Calculated properties

KTlCdSnTe4 (I222), (010) surface, 12.6 Å film; HSEsol; calculated smallest direct gap 2.005 eV
InGaTe3 (P2_1/c), (001)-oriented surface, thickness t = 11.0 Å; HSEsol+SOC; calculated smallest direct gap 1.445 eV
AuSnSbTe3 (P21/m); DFT-HSE06; calculated smallest direct gap 1.059 eV
Cd5S2Te3 (Imm2), (100) surface, 8.8 Å film; HISS; calculated smallest direct gap 2.682 eV
SnTeS4 (C2/m), two-dimensional crystal, 5-layer slab; SG4 (remark: doubtful: the cell may not be fully relaxed); calculated smallest direct gap 0.977 eV
BaGaAlTe4 (P4/nbm), (100) surface, 8.4 Å film; BEEF-vdW; calculated smallest direct gap 1.668 eV
CaZrO3 (Cmcm), (010) surface, 20.7 Å film; r2SCAN+D3(BJ); calculated smallest direct gap 2.160 eV
CuCdAlS3 (Cm), (010)-oriented surface, thickness t = 5.7 Å; HISS; calculated smallest direct gap 2.838 eV
CuAlSSe (Cc), (010)-oriented surface, thickness t = 11.5 Å; DFT-HSE06; calculated smallest direct gap 2.943 eV
YInV2O8 (I-4m2), (100)-oriented surface, thickness t = 3.5 Å; DFT-HSE06; calculated smallest direct gap 3.824 eV
HCdOF (Pmn21), (010) surface, 11.0 Å film; DFT-r2SCAN; calculated smallest direct gap 2.772 eV
RbHS (R3m), (11-20)-oriented surface, thickness t = 12.9 Å; DFT-HSE06; calculated smallest direct gap 3.898 eV
Ga5P4Sb (I-4), (100) surface, 8.8 Å film; DFT-HSE06; calculated smallest direct gap 1.716 eV
CsAuSe2S (C2/c), (001) surface, 14.1 Å film; sX-LDA; calculated smallest direct gap 2.257 eV
SrPb2Te3 (P-3m1), (11-20)-oriented surface, thickness t = 11.5 Å; LAK; calculated smallest direct gap 1.141 eV
CuInS2 (Pnma), (100)-oriented surface, thickness t = 12.8 Å; BLYP; calculated smallest direct gap 0.868 eV [experiment: bulk CuInS2 (chalcopyrite, I-42d): band gap = 1.55 eV (direct)]